SCAN gives ScSbSe in P4/nmm a density of states within about 0.4 eV of the Fermi level of 0.433 states/eV per atom.

LDA gives Pb3C2Ge in Cm a density of states within about 0.4 eV of the Fermi level of 0.117 states/eV per atom.

HSE06 predicts that Pd2ZrMg in I4/mmm has a density of states within about 0.4 eV of the Fermi level of 0.526 states/eV per atom.

AM05 predicts that Zr2TaRu6Al3 in Cmmm (on the lattice of Zr2TaRu6In3) has a density of states within about 0.4 eV of the Fermi level of 0.552 states/eV per atom.

r²SCAN-L predicts that PtCoCa8 in Fm-3m has a density of states within about 0.4 eV of the Fermi level of 0.750 states/eV per atom.

GAM predicts that Pt8MoCrV2 in Fmmm (remark: not the ground state; doubtful) has a density of states within about 0.4 eV of the Fermi level of 0.858 states/eV per atom, a spin polarisation near the Fermi level of 11.90 % and a largest spin moment on one atom of 2.737 μB.

GAM gives YCu4Zn2 in I4/mmm a density of states within about 0.4 eV of the Fermi level of 0.449 states/eV per atom.

revTPSS gives W3Nb5 in R32 a density of states within about 0.4 eV of the Fermi level of 1.056 states/eV per atom and an energy of mixing from W and Nb in the Pm-3n structure of 81.93 meV/atom.

HSE06 predicts that V2Ni5Pd in I4/mmm has a density of states within about 0.4 eV of the Fermi level of 0.481 states/eV per atom, a spin polarisation near the Fermi level of 57.06 %, a largest spin moment on one atom of 1.508 μB and an energy of mixing from VPd3 and VNi3 in the Pm-3m structure of 33.59 meV/atom.

OFR2 gives AuGeSb in P2_13 (remark: doubtful) a density of states within about 0.4 eV of the Fermi level of 0.351 states/eV per atom.

r²SCAN+rVV10 predicts that ReTiMo2Te8 in Pmm2 has a density of states within about 0.4 eV of the Fermi level of 0.471 states/eV per atom, a spin polarisation near the Fermi level of 9.66 % and a largest spin moment on one atom of 0.475 μB.

optB88-vdW predicts that RuNi3Nb8 in C2/m (biaxially strained by -3% in the (001) plane) has a density of states within about 0.4 eV of the Fermi level of 1.001 states/eV per atom.